First-principles data

Task: estimate the r2SCAN meta-GGA result for CaAg6Al6 (space group Immm, #71).
Answer: PDOS(E_F) of calcium 3d orbitals per eV per atom of Ca 0.32, PDOS(E_F) of silver 4d orbitals per eV per atom of Ag 0.043 and PDOS(E_F) of aluminum 3p orbitals per eV per atom of Al 0.23

Q: What does r2SCAN meta-GGA give for Hf7Ni3 (space group P63mc, #186)?
A: The PDOS(E_F) of hafnium 5d orbitals per eV per atom of Hf is 0.95 and the PDOS(E_F) of nickel 3d orbitals per eV per atom of Ni is 0.36.

Task: estimate the r2SCAN+rVV10 result for BaHfSe3 (space group C2221, #20).
Answer: PDOS(E_F) of barium 5d orbitals per eV per atom of Ba 0.001, PDOS(E_F) of hafnium 5d orbitals per eV per atom of Hf 0.011 and PDOS(E_F) of selenium 4p orbitals per eV per atom of Se 0.020

Q: What does r2SCAN meta-GGA give for Zr2RhPd (space group Pmc21)?
A: The PDOS(E_F) of zirconium 4d orbitals per eV per atom of Zr is 1.00, the PDOS(E_F) of rhodium 4d orbitals per eV per atom of Rh is 0.25 and the PDOS(E_F) of palladium 4d orbitals per eV per atom of Pd is 0.14.

Q: What does r2SCAN meta-GGA give for SmNi2P2 (space group I4/mmm, #139)?
A: The PDOS(E_F) of samarium 5d orbitals per eV per atom of Sm is 0.31, the PDOS(E_F) of nickel 3d orbitals per eV per atom of Ni is 0.40 and the PDOS(E_F) of phosphorus 3p orbitals per eV per atom of P is 0.20.

Task: estimate the r2SCAN meta-GGA result for CeUZn2Sb2O2 (space group P4mm, #99).
Answer: PDOS(E_F) of antimony 5p orbitals per eV per atom of Sb 0.006 and PDOS(E_F) of oxygen 2p orbitals per eV per atom of O 0.007

Q: What does r2SCAN meta-GGA give for KCu2Se2 (space group I4/mmm)?
A: The PDOS(E_F) of copper 3d orbitals per eV per atom of Cu is 0.49 and the PDOS(E_F) of selenium 4p orbitals per eV per atom of Se is 0.75.

Task: estimate the r2SCAN meta-GGA result for La4MgPd15 (space group P4/mmm, #123).
Answer: PDOS(E_F) of lanthanum 5d orbitals per eV per atom of La 0.41, PDOS(E_F) of lanthanum 4f orbitals per eV per atom of La 0.030 and PDOS(E_F) of palladium 4d orbitals per eV per atom of Pd 0.30

Task: estimate the r2SCAN meta-GGA result for B2 IrGa.
Answer: PDOS(E_F) of iridium 5d orbitals per eV per atom of Ir 0.35, PDOS(E_F) of gallium 4s orbitals per eV per atom of Ga 0.057 and PDOS(E_F) of gallium 4p orbitals per eV per atom of Ga 0.074

Task: estimate the r2SCAN meta-GGA result for CsCe2NiS5 (space group Immm, #71).
Answer: PDOS(E_F) of cerium 5d orbitals per eV per atom of Ce 0.031, PDOS(E_F) of cerium 4f orbitals per eV per atom of Ce 3.42, PDOS(E_F) of nickel 3d orbitals per eV per atom of Ni 0.13 and PDOS(E_F) of sulfur 3p orbitals per eV per atom of S 0.099

Task: estimate the r2SCAN meta-GGA result for Zr6CoRh5 (space group Immm, #71).
Answer: PDOS(E_F) of zirconium 4d orbitals per eV per atom of Zr 0.80, PDOS(E_F) of cobalt 3d orbitals per eV per atom of Co 0.29 and PDOS(E_F) of rhodium 4d orbitals per eV per atom of Rh 0.63

Task: estimate the r2SCAN meta-GGA result for La2PdAgZn4 (space group Amm2, #38).
Answer: PDOS(E_F) of lanthanum 5d orbitals per eV per atom of La 0.87, PDOS(E_F) of lanthanum 4f orbitals per eV per atom of La 0.12, PDOS(E_F) of palladium 4d orbitals per eV per atom of Pd 0.12, PDOS(E_F) of silver 4d orbitals per eV per atom of Ag 0.035 and PDOS(E_F) of zinc 3d orbitals per eV per atom of Zn 0.008